First-principles data

According to DFT-r2SCAN, HfVPd6 (space group No. 194) has a largest spin moment within a sphere of 1.79 μB, a mean spin splitting in the top 1 eV of filled states of 0.023 eV, a mean spin splitting in the bottom 1 eV of empty states of 0.044 eV, a largest spin polarisation of a current of 0.0 % and a best other order less best altermagnet of 8.2 meV per magnetic atom.
According to r2SCAN+U, Ag2Fe(BO3)2 (space group No. 2) has a largest spin moment within a sphere of 4.01 μB.
According to r2SCAN+U+rVV10, In2CrTiF8 (space group P-1) has a largest spin moment within a sphere of 2.41 μB.
At the r2SCAN+U level, VAs2O7 (space group P21) shows a largest spin moment within a sphere of 0.80 μB and a best other order less best altermagnet of -1.9 meV per magnetic atom.
According to r2SCAN+U+rVV10, MnGe3I8 (space group No. 166) has a largest spin moment within a sphere of 4.63 μB.
At the DFT-r2SCAN level, MnPd4Pt2 (space group P1) shows a largest spin moment within a sphere of 4.19 μB.
At the DFT-r2SCAN level, Mn4AuGaN2 (space group No. 187) shows a largest spin moment within a sphere of 3.38 μB and a best other order less best altermagnet of -99 meV per magnetic atom.
At the r2SCAN+U level, Na2Pu2O7 (space group No. 12) shows a largest spin moment within a sphere of 2.46 μB and a best other order less best altermagnet of -7.9 meV per magnetic atom.
At the r2SCAN+U level, Sr2YCo2GaO7 (space group No. 46) shows a largest spin moment within a sphere of 2.47 μB and a best other order less best altermagnet of -1.0 meV per magnetic atom.
According to DFT-r2SCAN, V2Pd9Al (space group No. 123) has a largest spin moment within a sphere of 1.67 μB.
According to r2SCAN+U, Rb2BaNp2O7 (space group No. 139) has a largest spin moment within a sphere of 1.73 μB and a best other order less best altermagnet of -0.2 meV per magnetic atom.
According to DFT-r2SCAN, Mn2PdAu9 (space group P4/mmm) has a largest spin moment within a sphere of 4.37 μB.
At the r2SCAN+rVV10 level, PbOsF7 (space group P-1) shows a largest spin moment within a sphere of 1.39 μB.
At the r2SCAN+rVV10 level, Rb2NpSnSe4 (space group No. 10) shows a largest spin moment within a sphere of 3.14 μB.
At the r2SCAN+U level, InCrO4 (space group No. 63) shows a largest spin moment within a sphere of 0.78 μB.
At the DFT-r2SCAN level, Sc6Fe2Pd (space group No. 71) shows a largest spin moment within a sphere of 2.12 μB.
At the DFT-r2SCAN level, Ti5ZnBi2 (space group No. 140) shows a largest spin moment within a sphere of 0.55 μB.
According to DFT-r2SCAN, LiGd4CuO8 (space group Cmmm) has a largest spin moment within a sphere of 6.85 μB.
At the DFT-r2SCAN level, W2MnFe3 (space group No. 166) shows a largest spin moment within a sphere of 2.73 μB.
At the r2SCAN+rVV10 level, Ta2VTe6 (space group No. 12) shows a largest spin moment within a sphere of 2.12 μB.
At the DFT-r2SCAN level, CrCoP2 (space group Pmc21) shows a largest spin moment within a sphere of 1.64 μB and a best other order less best altermagnet of -190 meV per magnetic atom.
According to DFT-r2SCAN, YMn2Si2C (space group P4/mmm) has a largest spin moment within a sphere of 2.21 μB and a best other order less best altermagnet of -115 meV per magnetic atom.
According to r2SCAN+rVV10, Rb2Ag2NpTe4 (space group No. 12) has a largest spin moment within a sphere of 3.36 μB.
At the DFT-r2SCAN level, Zr2Co12B7 (space group No. 174) shows a largest spin moment within a sphere of 0.91 μB.